{"compound": "methylated a-SiO2 slab modeling SiOCH, bearing 2.8 Si-CH3 groups and 1.4 OH groups per nm²", "system": "RuO4 adsorbed on a full inhibitor layer of HCOOH (bound by HCOOH + OH* → CHO2* + H2O; 1.4 per nm²), less one molecule per cell,, 10 Pa gas pressure, 1.45 nm² cell", "method": "transition-state theory on rev-vdW-DF2//r²SCAN+rVV10", "remark": "not checked against measurements; one patch of a glass that a learned potential made; the slab may have a lower form; with estimated vibrations", "log₁₀ of the equilibrium fractional surface coverage of the undissociated molecule at 250 °C, reactions excluded": -8.1}
{"compound": "non-crystalline Si3N4 with 4.3 surface NH2 and 4.3 surface NH per square nanometer", "system": "tricarbonyl(trimethylenemethane)ruthenium adsorbed on a full inhibitor layer of acetic acid (bound by AcOH + NH2* → C2H3O2* + NH3; 4.3 per nm²), less one molecule per cell,, 10 Pa gas pressure, 1.16 nm² cell", "method": "transition-state theory on r²SCAN+rVV10", "remark": "not checked against measurements; one patch of a glass that a learned potential made; the slab has a lower form; with estimated vibrations", "log₁₀ of the equilibrium fractional surface coverage of the undissociated molecule at 250 °C, reactions excluded": -7.8}
{"compound": "clean (0001) surface of ruthenium", "system": "H2O adsorbed on a full inhibitor layer of HCOOH (bound by HCOOH → CHO2* + ½ H2; 7.6 per nm²), 10 Pa gas pressure, 1.57 nm² cell", "method": "transition-state theory on rev-vdW-DF2//r²SCAN+rVV10", "remark": "r2SCAN+rVV10 missed its lab check on layers' densities and losses", "log₁₀ of the equilibrium fractional surface coverage of the undissociated molecule at 250 °C, reactions excluded": -5.5}